First-principles data

Compound	Space group	Functional	Volume [Å³ per atom]
Fe2YLaCSi2	Cm, no. 8	HISS	16